Computed values

HSE06-D3(BJ)//r²SCAN+rVV10 gives the etch step CH2F2(g) → CH2F (on 1 O and 1 Zr) + F (on 2 Zr), with the surface's Zr-O parted (CH2F2 breaking its C-F bond) on bare m-ZrO2(001) surface (lateral cell area of 1.07 nm²) (remark: not checked against measurements; the surface is metastable, as it has a lower form) an adsorption energy before reaction (negative if bound) of -0.63 eV and an energy change from the separated reactants to the product of -3.30 eV. HSE06-D3(BJ)//r²SCAN+rVV10 with a CCSD(T) cluster correction predicts that the etch step (*O)3SiF + FNO(g) → (*O)2SiF2 + *ONO (FNO breaking the Si-O back bond) on a-SiO2 with 4.1 F atoms/nm² (Si site with initial bond lengths Si-F 1.56 Å and Si-O 1.61, 1.62, 1.64 Å, breaking the 1.64 Å bond, 1.45 nm² cell) (remark: not checked against measurements; one patch of a glass that a learned potential made; one site of one small amorphous model; the surface is metastable, as it has a lower form) has a reactant adsorption energy (negative if bound) of -0.27 eV and an E_rxn (product minus isolated reactants) of -1.31 eV. r²SCAN+rVV10 predicts that the reaction N-H* + SiH2Cl2 → N-SiH2Cl* + HCl (first ligand exchange) on TiN(111), with a full layer of NH in the places of the next N (0.93 nm² cell) (remark: not checked against measurements) has an adsorption energy before reaction (negative if bound) of -0.35 eV, an energy of the separated products relative to the separated reactants of -0.42 eV, a reaction energy ΔE, separated reactants → adsorbed products (before desorption) of -0.73 eV and a desorption energy of the gas-phase product of 0.30 eV. HSE06-D3(BJ)//r²SCAN+rVV10 predicts that the etch step (*Si)2(*SiF)GeF + HF(g) → (*Si)2GeF2 + *SiHF (HF breaking the Ge-Si dimer bond) on Si0.5Ge0.5(100) (2×1) reconstruction with one F on each atom of the dimers (Ge site, starting bonds (Å): F 1.74, Si 2.40, Si 2.41, Si 2.46, cell 1.22 nm²) (remark: not checked against measurements; one random arrangement of the alloy) has an adsorption energy before reaction (negative if bound) of -0.46 eV. HSE06-D3(BJ)//r²SCAN+rVV10 predicts that the etch step (*O)SiF3 + HF(g) → *OH + SiF4(g) (HF breaking the last Si-O back bond, with a neighbouring group of the surface as the proton's relay; once the site has reacted with 2 HF; the site also has a dative bond to *NH2) on amorphous Si2N2O surface with 1.7 NH2/nm², 3.4 OH/nm² and 3.4 NH/nm² (reactive Si, pre-reaction bond lengths F 1.64, F 1.64, F 1.67, N 1.74, O 1.77 Å, 1.77 Å bond broken, 1.18 nm² supercell) (remark: not checked against measurements; one patch of a glass that a learned potential made; one site of one small amorphous model; the reference surface relaxed to a lower form; the surface is metastable, as it has a lower form) has a reactant adsorption energy (negative if bound) of -0.73 eV and an energy of the separated products relative to the separated reactants for the best site found of -0.32 eV. HSE06-D3(BJ)//r²SCAN+rVV10 predicts that the ligand transfer Cl* + H(Me2amd) → Me2amd* + HCl (Me2amd = N,N'-dimethylacetamidinate), which hands Me2amd to a top Ga atom (originally bonded to 3 N and 2 Cl) on GaN(0001), with three Cl for every four top Ga atoms (1.05 nm² cell) (remark: not checked against measurements; the polar slab has an unscreened field) has an adsorption energy before reaction (negative if bound) of -0.50 eV, a ΔE (separated reactants → separated products) of 0.28 eV, a reaction energy before product desorption, relative to the separated reactants of 0.56 eV and a reaction energy with the surface in its lowest-energy configuration found, separated reactants to separated products of 0.15 eV. HSE06-D3(BJ)//r²SCAN+rVV10 gives the etch step (*Si)3CF + HF(g) → (*Si)2CHF + *SiF (HF breaking the C-Si back bond) on 4H-SiC(000-1), with one F on each top C atom (0.98 nm² cell) (remark: not checked against measurements; on the hexagonally stacked one of this polytype's two terraces) a reactant adsorption energy (negative if bound) of -0.07 eV. RPBE//r²SCAN+rVV10 gives the etch step (*Si)2SiCl2 + H(g) → (*Si)SiHCl2 + *Si• (H• breaking the Si-Si back bond; once the site has reacted with 1 Cl2) on Si(111), with one Cl on each top Si atom (1.15 nm² cell) (remark: not checked against measurements; an adsorbed atom starts beneath the surface; includes the strain of a crowded layer) an adsorption energy before reaction (negative if bound) of 0.06 eV. HSE06-D3(BJ)//r²SCAN+rVV10 gives the ligand transfer F* + SiCl3(CH3) → Cl* + SiFCl2(CH3), which hands Cl to the added Zr atom (originally bonded to 6 F) on β-ZrF4(100) bearing one additional ZrF4 unit (lateral cell area of 1.54 nm²) (remark: not checked against measurements) an adsorption energy before reaction (negative if bound) of -0.61 eV, a ΔE (separated reactants → separated products) of -0.06 eV, a reaction energy before product desorption, relative to the separated reactants of -0.81 eV, a desorption energy of the volatile product of 0.74 eV and a reaction energy with the surface in its lowest-energy configuration found, separated reactants to separated products of -0.22 eV. HSE06-D3(BJ)//r²SCAN+rVV10 predicts that the reaction OH* + MeOH → OMe* + H2O (surface group's replacement) on hydroxylated rutile SnO2(110) with terminal OH at 4.7 nm⁻² and bridging OH at 4.7 nm⁻² (1.29 nm² slab cell) (remark: not checked against measurements; sensitive to the slab's thickness) has an adsorption energy before reaction (negative if bound) of -0.68 eV and an energy of the separated products relative to the separated reactants of 0.00 eV. r²SCAN+rVV10 predicts that the reaction O-H* + AlMeCl2 → O-AlCl2* + CH4 (first ligand exchange) on hydroxylated monoclinic HfO2(-111) surface bearing 2.3 terminal OH and 2.3 bridging OH per nm² (periodic cell with a 1.31 nm² cross section) (remark: not checked against measurements) has a reactant adsorption energy (negative if bound) of -3.12 eV, a reaction energy with reactants and products at infinite separation of -3.65 eV, a reaction energy ΔE at the best site sampled, with reactants and products at infinite separation of -3.77 eV, a ΔE (separated reactants → adsorbed products, before desorption) of -3.77 eV and an E_des of the gas-phase product of 0.13 eV. RPBE//r²SCAN+rVV10 gives the etch step (*Ge)2(*GeBr)GeBr + H2O(g) → (*Ge)2GeBr(OH) + *GeHBr (H2O breaking the Ge-Ge dimer bond) on germanium (100) surface in the 2×1 reconstruction with one bromine atom at each end of every dimer (periodic slab with a lateral area of 1.28 nm²) (remark: not checked against measurements) a reactant adsorption energy (negative if bound) of 0.15 eV, an E_rxn (product minus isolated reactants) of 1.95 eV and a reaction energy ΔE at the best site identified (product minus isolated reactants) of 1.59 eV. HSE06-D3(BJ)//r²SCAN+rVV10 with a CCSD(T) cluster correction gives the etch step (*N)SiF3 + H2S(g) → *NH + SiF3(SH)(g) (H2S breaking the last Si-N back bond; once the site has reacted with 2 HF; the site also has a dative bond) on NH2/NH-terminated β-Si3N4(0001) (6.0 NH2/nm², 6.0 NH/nm²) (periodic slab with a lateral area of 1.50 nm²) (remark: not checked against measurements; the reference surface relaxed to a lower form) a reactant adsorption energy (negative if bound) of -0.35 eV. ωB97M-V//r²SCAN+rVV10 gives the reaction In(CH3)3(g) → In(CH3)2* + CH3* (dissociative adsorption; In(CH3)2 goes to the P atom and CH3 to the Ga atom) at the two atoms of one dimer (bare Ga and bare P) on bare GaP (001) slab with a mixed-dimer 2×4 reconstruction (2.36 nm² slab cell) (remark: not checked against measurements) an adsorption energy before reaction (negative if bound) of -0.91 eV. RPBE//r²SCAN+rVV10 predicts that the reaction GaH(g) + H* → GaH2* (insertion in a surface bond) at a surface N atom on H-covered InN(000-1) (H on three top atoms in four, 1.30 nm² cell) (remark: not checked against measurements) has an adsorption energy before reaction (negative if bound) of -0.90 eV and an energy change on going from the separated reactants to the product of -0.76 eV. RPBE//r²SCAN+rVV10 predicts that the reaction H2S → SH* + H* (dissociative adsorption) on bare InP(110) (1.47 nm² cell) (remark: not checked against measurements) has an adsorption energy before reaction (negative if bound) of -0.33 eV and an energy change on going from the separated reactants to the product of -0.61 eV. RPBE//r²SCAN+rVV10 gives the reaction O-H* + Hf(NEtMe)4 → O-Hf(NEtMe)3* + HNEtMe (first ligand exchange) on chlorinated α-Al2O3 (0001) surface with 5.1 terminal Cl and 5.1 bridging OH groups per square nanometre (1.37 nm² slab cell) (remark: not checked against measurements) an adsorption energy before reaction (negative if bound) of 0.41 eV and an overall reaction energy at the best site found, separated reactants to separated products of 2.33 eV. HSE06-D3(BJ)//r²SCAN+rVV10 predicts that the ligand transfer F* + BCl3 → Cl* + BFCl2, which hands Cl to a top In atom (originally bonded to 6 F; already with 2 Cl in place of as many F) on InF3(01-12) (1.17 nm² cell) (remark: not checked against measurements) has an adsorption energy before reaction (negative if bound) of -1.56 eV. rev-vdW-DF2//r²SCAN+rVV10 predicts that the reaction CH3(g) + H* → CH4(g) (abstraction by a radical) at a surface N adatom on H-covered AlN(0001)-2×2 with N adatoms (1.00 nm² cell) (remark: not checked against measurements; an electron probably moves on adsorption; the surface has already gained unpaired spins) has an adsorption energy before reaction (negative if bound) of -0.65 eV. r²SCAN+rVV10 predicts that the ligand transfer Cl* + Hacnac → acnac* + HCl (acnac = 4-iminopent-2-en-2-olate), which hands acnac to a top Mg atom (originally bonded to 5 Cl) on MgCl2(10-14) (1.56 nm² cell) (remark: not checked against measurements) has an adsorption energy before reaction (negative if bound) of -1.55 eV, a reaction energy before product desorption, relative to the separated reactants of 0.06 eV and a reaction energy with the surface in its lowest-energy configuration found, separated reactants to separated products of 0.09 eV. rev-vdW-DF2//r²SCAN+rVV10 predicts that the reaction NH3 → NH2* + H* (dissociative adsorption) on bare beta-Ga2O3(010) (1.37 nm² slab cell) (remark: not checked against measurements) has an adsorption energy before reaction (negative if bound) of -1.82 eV, an energy change on going from the separated reactants to the product of -2.26 eV and a ΔE_rxn from the separated reactants to the product, at the most favourable site found of -2.55 eV.